At the PBEsol ΔSCF on r²SCAN geometries level, a Pt atom (bonded to 1 O at 2.00 Å and 9 Pt at 2.70 to 2.96 Å; bonded to the added O; in the electrode's outer plane) at interstitial O (1.9 Å into the monoclinic HfO2(010) from the electrode's outer plane) in a stack of monoclinic HfO2(010) film contacted on both sides by Pt(111) (remark: atoms' shifts narrowly missed their lab check; one small model of the interface) shows a Pt 4f core-level shift (CLS) referenced to the same atom in the defect-free cell of 0.61 eV, a Pt 4f initial-state shift referenced to the same atom without the defect of 0.81 eV and a final-state relaxation contribution to the Pt 4f BE shift vs. the same atom with no defect of -0.20 eV.